Crystal, Symmetry, Case, Functional, Remark, Result
lead zinc tin sulfide PbZnSnS3, P3m1, at the lattice parameters of PbCdSnS3, PBEsol, -, calculated bandgap energy 0.4 eV
K3MgZn2P3O12, C2, -, r2SCAN, doubtful: it includes the strain energy of another functional's geometry, E_f -2.5 eV per atom
barium hafnium oxide Ba2HfO4, I4/mmm, -, BLYP, -, V/N 18 A^3/atom
Sn2Ge2SeSTe2, Pm, pressurized to 2 GPa, HSE06, -, calculated minimum direct band gap 0.403 eV
C4H3IN2, Pnma, -, ωB97X, "doubtful: the cells may differ in a second way, such as a distortion that only some of them made, so their differences needn't come from the stated change", calculated minimum direct band gap 8.748 eV
calcium nickel oxide Ca2NiO4, Fd-3m, at the lattice parameters of Sr2NiO4, r2SCAN, -, magnetization M 0.6 μB per atom
yttrium copper oxide Y2CuO4, I4/mmm, -, MACE-MPA-0 (machine-learned potential), -, G_VRH 56.57 GPa; modulus of elasticity (Hill average) 150.8 GPa; second-order elastic constant C11 273.9 GPa; second-order elastic constant C12 147.6 GPa; second-order elastic constant C13 69.64 GPa; second-order elastic constant C33 246.9 GPa
VSe2 (vanadium diselenide), P42/mnm, -, r2SCAN, doubtful: it relaxed to a cell whose proportions differ from the given one's by over 8%, second-order elastic constant C44 34.27 GPa; maximum atom-resolved spin moment 1.741 μ_B